r2SCAN+rVV10 gives Sn3F8 [P21/c, no. 14] an rms vibrational amplitude of tin along a single axis at T = 298 K of 0.112 Å and an rms vibrational amplitude of fluorine along a single axis at T = 298 K of 0.139 Å.
r2SCAN gives CuAuSn [I4/mmm] an rms vibrational amplitude of copper along a single axis at T = 298 K of 0.152 Å, an rms vibrational amplitude of gold along a single axis at T = 298 K of 0.107 Å and an rms vibrational amplitude of tin along a single axis at T = 298 K of 0.105 Å.
r2SCAN+U+rVV10 gives Cs4FeO3 [P-1, no. 2] an rms vibrational amplitude of cesium along a single axis at T = 298 K of 0.149 Å, an rms vibrational amplitude of iron along a single axis at T = 298 K of 0.120 Å and an rms vibrational amplitude of oxygen along a single axis at T = 298 K of 0.165 Å.
r2SCAN+rVV10 gives ordered ZrTe0.5S1.5 [C2/m, no. 12] an rms vibrational amplitude of zirconium along a single axis at T = 298 K of 0.100 Å, an rms vibrational amplitude of tellurium along a single axis at T = 298 K of 0.098 Å and an rms vibrational amplitude of sulfur along a single axis at T = 298 K of 0.096 Å.
r2SCAN gives Fe13Ge3 [Pm-3m, no. 221] an rms vibrational amplitude of iron along a single axis at T = 298 K of 0.084 Å and an rms vibrational amplitude of germanium along a single axis at T = 298 K of 0.095 Å.
r2SCAN predicts that pyrochlore Gd2Sn2O7 has an rms vibrational amplitude of gadolinium along a single axis at T = 298 K of 0.073 Å, an rms vibrational amplitude of tin along a single axis at T = 298 K of 0.052 Å and an rms vibrational amplitude of oxygen along a single axis at T = 298 K of 0.075 Å.
r2SCAN predicts that CaZrO3 [Cmcm, no. 63] has an rms vibrational amplitude of calcium along a single axis at T = 298 K of 0.089 Å, an rms vibrational amplitude of zirconium along a single axis at T = 298 K of 0.064 Å and an rms vibrational amplitude of oxygen along a single axis at T = 298 K of 0.076 Å.
r2SCAN+rVV10 gives UO2(H2PO2)2·H2O [P21/c, no. 14] an rms vibrational amplitude of uranium along a single axis at T = 298 K of 0.122 Å, an rms vibrational amplitude of hydrogen along a single axis at T = 298 K of 0.231 Å, an rms vibrational amplitude of phosphorus along a single axis at T = 298 K of 0.146 Å and an rms vibrational amplitude of oxygen along a single axis at T = 298 K of 0.166 Å.
r2SCAN+U+rVV10 predicts that Cs3MnBr5 [I4/mcm, no. 140] has an rms vibrational amplitude of cesium along a single axis at T = 298 K of 0.174 Å, an rms vibrational amplitude of manganese along a single axis at T = 298 K of 0.159 Å and an rms vibrational amplitude of bromine along a single axis at T = 298 K of 0.187 Å.
r2SCAN predicts that Tb(HCO2)3 [R3m] has an rms vibrational amplitude of terbium along a single axis at T = 298 K of 0.072 Å, an rms vibrational amplitude of hydrogen along a single axis at T = 298 K of 0.197 Å, an rms vibrational amplitude of carbon along a single axis at T = 298 K of 0.101 Å and an rms vibrational amplitude of oxygen along a single axis at T = 298 K of 0.107 Å.
r2SCAN predicts that kusachiite (Bi2CuO4) has an rms vibrational amplitude of bismuth along a single axis at T = 298 K of 0.089 Å, an rms vibrational amplitude of copper along a single axis at T = 298 K of 0.085 Å and an rms vibrational amplitude of oxygen along a single axis at T = 298 K of 0.098 Å.
r2SCAN+rVV10 predicts that Bi4In2S9 [P-3c1, no. 165] has an rms vibrational amplitude of bismuth along a single axis at T = 298 K of 0.119 Å, an rms vibrational amplitude of indium along a single axis at T = 298 K of 0.116 Å and an rms vibrational amplitude of sulfur along a single axis at T = 298 K of 0.119 Å.
r2SCAN predicts that Gd3Sc5O12 [Ia-3d] has an rms vibrational amplitude of gadolinium along a single axis at T = 298 K of 0.072 Å, an rms vibrational amplitude of scandium along a single axis at T = 298 K of 0.069 Å and an rms vibrational amplitude of oxygen along a single axis at T = 298 K of 0.084 Å.
r2SCAN predicts that Na5Sn2 [R-3m, no. 166] has an rms vibrational amplitude of sodium along a single axis at T = 298 K of 0.211 Å and an rms vibrational amplitude of tin along a single axis at T = 298 K of 0.150 Å.
r2SCAN gives V2O2(CN2) [P-3m1] an rms vibrational amplitude of vanadium along a single axis at T = 298 K of 0.064 Å, an rms vibrational amplitude of carbon along a single axis at T = 298 K of 0.078 Å, an rms vibrational amplitude of oxygen along a single axis at T = 298 K of 0.070 Å and an rms vibrational amplitude of nitrogen along a single axis at T = 298 K of 0.090 Å.
r2SCAN+U gives CrZrSnO6 [P42nm] an rms vibrational amplitude of chromium along a single axis at T = 298 K of 0.058 Å, an rms vibrational amplitude of zirconium along a single axis at T = 298 K of 0.069 Å, an rms vibrational amplitude of tin along a single axis at T = 298 K of 0.058 Å and an rms vibrational amplitude of oxygen along a single axis at T = 298 K of 0.075 Å.